First-principles data

formula	symmetry	case	method	remark	result
tetragonal (P42/nmc) ZrO2 with Ga on 6.25% of the cation sites and compensating vacancies on 1.56% of the O sites	-	clamped to the polar phase's (111) plane at -2% biaxial strain, in its own lowest orientation, one quasi-random Zr30Ga2O63 cell	r²SCAN	not checked against measurements; the tetragonal cell is distorted, and is tetragonal only on average	shortest pseudocubic lattice parameter 5.092 Å; intermediate axis length of the pseudocubic unit cell 5.099 Å; max(apc, bpc, cpc) 5.251 Å
the gas-phase dissociation HfCl4(PMe3) → HfCl3(PMe3) + Cl	-	-	PBE0-D3(BJ)//ωB97X-D3(BJ)	not checked against measurements	bond dissociation energy D_0 5.02 eV
low-density non-crystalline InGaZnO₄ (mass density 5.24 g/cm³)	-	Zn atom (neighbours O at 1.89, 1.92, 2.05 and 2.08 Å; nearest metal In at 2.92 Å; 2.36 Å from the defect) at interstitial H (charge +1; as a hydroxyl; nearest metals Zn at 2.4 Å, In at 2.5 Å, In at 2.7 Å, In at 2.7 Å and Zn at 3.6 Å)	LAK ΔSCF on r2SCAN geometries	not checked against measurements; a learned potential made the glass; without the cell's charged background, about 0.2 eV higher per unit of positive charge	Zn 2p binding energy relative to the average for zinc in the defect-free film -0.01 eV
ditantalum silicide (Ta₂Si)	No. 140	tantalum atoms randomly occupying silicon lattice sites, concentration 19% on the silicon sublattice, 6.2 per 100 sites overall, frozen ions, orientationally averaged	LDA + Kubo-Greenwood on PBEsol geometries	not checked against measurements; spin-orbit coupling, which is left out, would probably raise it; many defects may have changed form on relaxing	residual electrical resistivity 127 μΩ·cm; concentration-normalised residual resistivity of the defects 21 μΩ cm per % of sites